HfSiO4 [I41/amd], B on Si's site next to Si on Hf's site, charge -1, atom: Si with 5 O at 1.70 to 1.91 Å, part of the defect by PBEsol ΔSCF on r2SCAN geometries (remark: such values missed their lab check; the frozen core may make Si's shifts 10 to 20% too large) -> Si 2p core-level binding energy shift from the defect-free crystal 1.40 eV
thermal ALD of TiN on N/Ti-terminated TiN(100) from Ti(CH3)2Cp2, then (CH3)2NNH2, doses: 10 Pa for 2 s then 100 Pa for 10 s, with 5 s purges by a mean-field microkinetic model on optB88-vdW//rev-vdW-DF2 (worse than guessing on published processes) (remark: this model missed its lab check; the model lacks some of a nitride's states, so a lack of growth may be false; the model has no sink for the precursor's carbon, so any that stays limits growth) -> T_low of the atomic layer deposition window, scanned from 50 to 400 °C 250 °C
baddeleyite-type hafnium oxide, pair made of a Ca atom occupying a Hf lattice site and a Ti atom occupying a Hf lattice site, -1 charge state, S = 1/2, symmetry close to C1 by HSE06 hybrid DFT (remark: this charge is never the stable one) -> total net spin on calcium atoms 0.01 electrons, total net spin on hafnium atoms -0.02 electrons, total net spin on oxygen atoms 1.04 electrons, total net spin on titanium atoms -0.02 electrons
interstitial hydrogen in amorphous indium gallium oxide (In:Ga = 3:1), average of 3 sites, each surrounded by 1 In + 1 Ga by HSE06 hybrid DFT (remark: a learned potential made the glass; not checked against measurements; in r2SCAN it would probably ionise first at some sites) -> smallest activation energy for an elementary H jump between metal cations, charge state -1 0.60 eV
amorphous multicomponent oxide with In, Ga and Zn cations in a mole ratio of 3:2:1, O atom (neighbours Ga at 1.85 Å (which has 4 O), Zn at 1.90 Å (4 O), In at 2.17 Å (6 O)), non-defective cell, melt-quench realization 4, spectrum broadened by 1 eV, photon energies calibrated using the experimental ZnO peak by r2SCAN with a full core hole (remark: not checked against measurements; a learned potential made the glass) -> O K-edge absorption intensity at the top of peak 1 of 2 (as a cross section) 0.98 Mb, X-ray absorption cross-section σ at the 2nd of 2 O K-edge peaks 0.81 Mb
hydroxylated alpha-phase Al₂O₃ (0001) with 15.3 × 10¹⁴ bridging OH groups per cm², Si atom (in SiH; bonded to H, and to 3 O of the surface) of the adsorbed product of the step O-H* + (O)2SiHCl* → (O)3SiH* + HCl (earlier: SiHCl3 binds at O-H and loses Cl as HCl, then the grafted group loses Cl as HCl to another O-H), adsorption density 0.73 nm⁻² by r2SCAN+rVV10 (remark: the product may have lower forms) -> silicon–hydrogen bond length 1.47 angstrom, shortest Si–O_surf bond distance 1.60 angstrom, longest Si–O(surf) bond length 1.67 angstrom, z − z(top heavy atom of the adsorbate-free surface) 0.7 angstrom
vanadium trialuminide [I4/mmm, No. 139], pair made of the N interstitial and an Al vacancy, V_Al on the 2b site, D0₂₂ type by r2SCAN + defect scattering theory (remark: not checked against measurements; only the initial slope, as a whole at.% may add far less; may not be converged with the cell's size) -> orientationally averaged specific residual resistivity (dilute limit) 71.5 μΩ cm per at.%, Δρ_0,a/c in the dilute limit 77.8 μΩ cm per at.%, out-of-plane (c-axis) residual resistivity per at.%, dilute limit 59.1 μΩ cm per at.%
Si₂Cl₆* → SiCl₂SiCl₃* + Cl* over Si-terminated CoSi₂(111) in the presence of 5.4 CH₂CHCH₂ per nm², slab area 1.12 × 10⁻¹⁴ cm² per cell by harmonic transition-state theory on rev-vdW-DF2 (remark: this method missed its lab check on clean surfaces' barriers; the surface itself rearranges; the barrier may be too high, as the path starts above the reactants' lowest state; the layer rearranges into a higher form than its reference, and a lower one may exist; the barrier may be too low, as DFT didn't follow the whole path; may be too fast, as any rise to the separated fragments isn't counted) -> lg(k_fwd/s⁻¹) at 200 °C -1.2, lg(k_fwd/s⁻¹) at 300 °C 1.3, lg(k_fwd/s⁻¹) at 400 °C 3.0
vacant O site near the boundary between non-crystalline La₂O₃ and non-crystalline HfO₂, 2.3 Å from interface 1 in a-La₂O₃, coordinated by 4 La by r2SCAN meta-GGA (remark: one site in one model; a lower electronic state wasn't relaxed; not converged with the cell's size; the same calculation in HSE06 missed its lab check) -> defect effective U parameter centered on charge state -1 0.47 eV
freestanding (100)-oriented film of SnO₂ in the α-PbO₂ structure (Pbcn, 3 cation layers thick), orientation given in the axes of a 4.7 × 5.7 × 5.2 Å cell, both faces clean by one-shot HSE06 on r2SCAN+rVV10 orbitals and geometries (remark: not checked against measurements; the k-mesh can miss a band edge) -> average ionization potential of the two surfaces 9.13 eV, electron affinity E_vac − E_C (avg. of both sides) 6.23 eV, calculated bandgap (counting any surface states) 2.9 eV
amorphous multicomponent oxide with In, Ga and Zn cations in a mole ratio of 2:1:2, H atom (neighbours Zn at 1.69 Å (which has 2 O), In at 1.82 Å (4 O); nearest O at 2.58 and 2.73 Å) at an O vacancy with one H 2.2 Å away (charge -1; as H on metal; the missing O was bonded to 2 In and 1 Zn; the metals nearest to the vacant site are Zn at 1.7 Å, In at 2.0 Å, In at 2.4 Å, Zn at 2.9 Å and Ga at 3.5 Å) by r2SCAN meta-GGA (remark: such values missed their lab check, which had only other elements; a learned potential made the glass; metals trap two of the electrons, and in HSE06 such forms are almost never as stable as charge +1) -> C_Q (e²qQ/h) of ²H 0.063 MHz, quadrupolar asymmetry 0.42
ferroelectric Pca2_1 Hf₀.₅Zr₀.₅O₂(001) film sandwiched between Mo(110) electrodes under short-circuit conditions, 8 cation layers thick, ordered cation sublattice, bcc Mo matched to the film's in-plane cell, single-domain model with abrupt interfaces, polarization taken relative to cubic fluorite, Pt-substituted first electrode plane at the top interface by PBEsol on r2SCAN+rVV10 geometries (remark: not checked against measurements; an electrode reconstructed; such voltages were far off in lab checks, mostly with the wrong sign) -> built-in potential at zero displacement field (top minus bottom electron barrier) 0.92 V
dissociation of adsorbed Al(CH₃O)I₂ into adsorbed AlI₂ and CH₃O on the Al-terminated (110) surface of D0₂₃ ZrAl₃ by rev-vdW-DF2 (remark: this method puts whole depositions too far uphill) -> ΔE_rxn (species adsorbed separately) 0.25 eV
W(110) (clean), band of the C-C stretch of CH2 bonded to C and Ru (mixed with the C-C stretch of CH3 bonded to C; one mode per cell) at the reacting site after the step Ru(dmbd)(CO)3 → Ru(dmbd)(CO)2* + CO* (dmbd = 2,3-dimethylbutadiene), computational cell 1.1 nm² in area by r2SCAN+rVV10 (remark: such values missed their lab check in r2SCAN+rVV10; the product may have lower forms) -> harm. freq. 1299 1/cm
(101) face of alpha-cristobalite SiO₂ carrying 4.9 hydroxyls per square nanometre as single silanols, surface O atom (bonded to H and Si, and to Hf of the adsorbate; 0.1 Å above the adsorbate-free surface's top heavy atom) beside the adsorbed product of the step O-Hf(NEtMe)3* + HCOOH → O-Hf(NEtMe)2(O2CH)* + HNEtMe (earlier: Hf(NEtMe)4 binds at O-H and loses NEtMe as HNEtMe), adsorption density 0.61 nm⁻² by HSE06 ΔSCF on r2SCAN+rVV10 geometries (remark: its lab check passed, but had no case like this; the product may have lower forms) -> E_B(O 1s) (adsorbate-free surface E_vac = 0, calibrated to one experimental line) 539.58 eV, O 1s relative binding energy (substrate line set to zero) 1.63 eV
amorphous In-Ga oxide (In:Ga = 1:5), O atom (bonded to 3 Ga; 3.65 Å from the defect) at interstitial H (charge +1; as a hydroxyl; nearest metals Ga at 2.4 Å, Ga at 2.5 Å, In at 2.5 Å, Ga at 2.7 Å and Ga at 3.3 Å) by r2SCAN meta-GGA (remark: such values missed their lab check; a learned potential made the glass) -> ¹⁷O quadrupole coupling constant (C_Q) 4.89 MHz, quadrupolar asymmetry 0.30